At the GGA-PBEsol level, AuCuGaAl (F-43m, no. 216) (same cell size and shape as NiCuGaAl) shows an average DOS within approximately ±0.2 eV of the Fermi level of 0.309 states/eV per atom and a mean Fermi velocity ⟨v_F⟩ of 7.471 10⁵ m/s.

According to GGA-PBEsol, YPd5Al2 (I4/mmm, no. 139) (at a pressure of 20 GPa) has an average DOS within approximately ±0.2 eV of the Fermi level of 0.231 states/eV per atom.

At the GGA-PBEsol level, TiTa2NiSi4 (Pmm2, no. 25) (at a pressure of 3 GPa) shows an average DOS within approximately ±0.2 eV of the Fermi level of 0.660 states/eV per atom.

At the GGA-PBEsol level, Rh3Pt4 (Immm, no. 71) (+2.4% [001] uniaxial strain) shows an average DOS within approximately ±0.2 eV of the Fermi level of 1.760 states/eV per atom, a ΔE vs. the undeformed cell of 6.776 meV/atom and a uniaxial stress (tension positive) of 5.750 GPa.

At the GGA-PBEsol level, HfPdPtAl (F-43m, no. 216) shows an average DOS within approximately ±0.2 eV of the Fermi level of 0.536 states/eV per atom and a mean Fermi velocity ⟨v_F⟩ of 5.081 10⁵ m/s.

According to OFR2, Bi2RuFeO6 (P4/mmm, no. 123) (at a pressure of 5 GPa) has an average DOS within approximately ±0.2 eV of the Fermi level of 0.392 states/eV per atom, an electron spin polarization in an energy window around E_F of -56.86 % and a largest local magnetic moment (spin contribution) of 3.492 μB.

According to DFT-LDA, CaLaPd2As2 (P-3m1, no. 164) has an average DOS within approximately ±0.2 eV of the Fermi level of 0.317 states/eV per atom.

At the AM05 level, Sc3Pt (Cmcm, no. 63) shows an average DOS within approximately ±0.2 eV of the Fermi level of 1.532 states/eV per atom.